DFT results

Calculations on Cu<sub>4</sub>Pd<sub>5</sub>W (space group P4/mmm, No. 123) with r2SCAN yield a lattice constant a of 2.802 angstrom, a lattice parameter c of 17.32 angstrom, a D<sub>calc</sub> of 11.84 g cm⁻³, a mean distance to the closest neighbouring atom of 2.616 angstrom and a shortest nearest-neighbor distance of 2.585 angstrom.

With r2SCAN, we obtain for the point defect Se<sub>Ge</sub> (4-fold site) in Al<sub>6</sub>Ge<sub>5</sub> (space group R-3c, No. 167) (1-in-30 replacement) a lattice constant a of 11.45 angstrom, a lattice parameter c of 11.69 angstrom, a ⟨d⟩ from the doped site to its 4 NNs of 2.586 angstrom and a change in cell volume per atom of 0.060 %.

With r2SCAN, we obtain for the point defect Hg<sub>Zn</sub> in In<sub>5</sub>Zn<sub>2</sub>Zr<sub>4</sub> (space group P2/m, No. 10) (dopant: Hg, 25%) a lattice constant a of 7.517 angstrom, a lattice constant b of 3.203 angstrom, a lattice parameter c of 9.697 angstrom, a ⟨d⟩ from the doped site to its 11 NNs of 2.978 angstrom and a change in cell volume per atom of 1.488 %.

With r2SCAN, we obtain for the point defect N<sub>C</sub> (site 2 of 4) in W<sub>5</sub>Nb<sub>2</sub>C<sub>7</sub> (space group P-6m2, No. 187) (dopant: N, 14.3%) a lattice constant a of 2.938 angstrom, a lattice parameter c of 19.98 angstrom, a ⟨d⟩ from the doped site to its 6 NNs of 2.216 angstrom and a change in cell volume per atom of -0.497 %.

With r2SCAN, we obtain for AlGa<sub>2</sub>CuSr (space group I-4m2, No. 119) a lattice constant a of 4.247 angstrom, a lattice parameter c of 10.93 angstrom, a D<sub>calc</sub> of 5.352 g cm⁻³, a mean distance to the closest neighbouring atom of 2.703 angstrom and a shortest nearest-neighbor distance of 2.561 angstrom.

Calculations on ZrHfS<sub>2</sub>Te<sub>2</sub> (space group C2/m, No. 12) with r2SCAN+D3(BJ) yield a lattice constant a of 14.34 angstrom, a lattice constant b of 3.793 angstrom, a lattice parameter c of 6.561 angstrom, a D<sub>calc</sub> of 5.933 g cm⁻³, a mean distance to the closest neighbouring atom of 2.655 angstrom and a β (conventional cell) of 112.5 deg.

With r2SCAN, we obtain for ordered Cs<sub>0.5</sub>Li<sub>0.5</sub>I (space group Immm, No. 71) a lattice constant a of 4.741 angstrom, a lattice constant b of 8.317 angstrom, a lattice parameter c of 17.45 angstrom, a D<sub>calc</sub> of 3.800 g cm⁻³, a mean distance to the closest neighbouring atom of 3.047 angstrom and a shortest nearest-neighbor distance of 2.741 angstrom.

With r2SCAN, we obtain for ZnCd<sub>2</sub>Te<sub>3</sub> (space group P1, No. 1) a lattice constant a of 4.522 angstrom, a lattice constant b of 7.871 angstrom and a lattice parameter c of 11.99 angstrom.

Calculations on SnSi3C2Ge2 (space group Fmm2) with r2SCAN yield a lattice constant a of 6.433 angstrom, a lattice constant b of 7.680 angstrom, a lattice parameter c of 10.62 angstrom, a D<sub>calc</sub> of 4.711 g cm⁻³, a mean distance to the closest neighbouring atom of 2.082 angstrom and a shortest nearest-neighbor distance of 1.893 angstrom.

Calculations on Ru substituting for Zn in ilmenite-type ZnTiO3 (space group R-3) (1 in 8) with HSE06 yield a lattice constant a of 5.077 angstrom, a lattice parameter c of 13.85 angstrom, a ⟨d⟩ from the doped site to its 6 NNs of 2.104 angstrom and a change in cell volume per atom of -0.058 %.

With HSE06, we obtain for LuYO<sub>3</sub> (space group R3c, No. 161) a lattice constant a of 5.708 angstrom, a lattice parameter c of 14.97 angstrom, a D<sub>calc</sub> of 7.357 g cm⁻³, a mean distance to the closest neighbouring atom of 2.198 angstrom and a shortest nearest-neighbor distance of 2.190 angstrom.

With r2SCAN, we obtain for the point defect Ga<sub>Mo</sub> in scheelite-type MoBaO<sub>4</sub> (space group I4<sub>1</sub>/a, No. 88) (1-in-8 replacement) a lattice constant a of 5.622 angstrom, a lattice parameter c of 12.79 angstrom, a ⟨d⟩ from the doped site to its 4 NNs of 1.838 angstrom and a change in cell volume per atom of 0.454 %.